Calculated properties

monoclinic LiNdO2 (space group P2_1/c) was studied in r²SCAN (remark: 4f levels left out), where its calculated minimum direct energy gap equals 4.36 eV.
Al4C2SeS (space group I-4) was studied in HSE06, where its calculated minimum direct energy gap equals 2.28 eV.
Within HSE06, KMgCrO4F (space group Pna21) is found to have a calculated minimum direct energy gap of 4.22 eV.
When Zn2SiO4 (willemite, R-3) is measured, the band gap is 5.4 eV. Zn2SiO4 phase II was studied in HSE06, where its calculated minimum direct energy gap equals 4.81 eV.
Within r2SCANh, orthorhombic BaLaNb2O3N3 (space group Pmc2_1) is found to have a calculated minimum direct energy gap of 2.47 eV, a bandgap calculated with spin–orbit coupling (SOC) of 2.44 eV, a crystal density of 6.67 g/cm3 and a formation energy ΔEcp relative to the most competing phases of 6 meV/atom.
trigonal Pt2SnS6 (space group P-31m) was studied in r2SCAN+rVV10, where its calculated minimum direct energy gap equals 1.55 eV.
Within HSE06, monoclinic Ba12Hf6Zr5TiO36 (space group C2/m) is found to have a calculated minimum direct energy gap of 4.53 eV and a bandgap calculated with spin–orbit coupling (SOC) of 4.44 eV.
Within HSE06, orthorhombic GaSCl (space group Pbca) is found to have a calculated minimum direct energy gap of 4.66 eV, a crystal density of 2.67 g/cm3 and a formation energy ΔEcp relative to the most competing phases of -28 meV/atom.
Within HSE06, InAl4P5 (space group I-4) is found to have a calculated minimum direct energy gap of 2.78 eV, a bandgap calculated with spin–orbit coupling (SOC) of 2.33 eV, a crystal density of 2.93 g/cm3 and a formation energy ΔEcp relative to the most competing phases of 3 meV/atom.
Within HSE06, LaCo4Sn3Sb9 (space group P1) is found to have a calculated minimum direct energy gap of 0.43 eV.
Mg2TiON2 (space group P-3m1) was studied in HSE06, where its calculated minimum direct energy gap equals 2.72 eV.
Y6MgC3S4 (space group R-3m) was studied in HSE06, where its calculated minimum direct energy gap equals 0.95 eV, its crystal density equals 4.57 g/cm3 and its formation energy ΔEcp relative to the most competing phases equals 23 meV/atom.